Simulation summary

Within r2SCAN with semicore states, a Ga atom (bonded to 4 O at 1.77 to 1.91 Å) in amorphous InGaZnO4 of low density (4.75 g/cm³) (defect-free, quenched sample 4) (remark: such values missed their lab check; a learned potential made the glass) is found to have a ⁷¹Ga quadrupole coupling constant (C_Q) of -27.9 MHz.
Within LAK on r2SCAN geometries, a Ga atom (bonded to 4 O; 3.88 Å from the defect) at interstitial H (charge -1; as a hydroxyl; nearest metals Zn at 2.2 Å, Ga at 2.5 Å, Ga at 2.7 Å, In at 2.8 Å and Ga at 3.0 Å) in amorphous In-Ga-Zn oxide (In:Ga:Zn = 1:3:2) (remark: such values missed their lab check; a learned potential made the glass; it may ionize in a larger cell; metals trap two of the electrons, and in HSE06 such forms are almost never as stable as charge +1; includes a lasting rearrangement of the glass) is found to have a ⁷¹Ga quadrupole coupling constant (C_Q) of -15.0 MHz.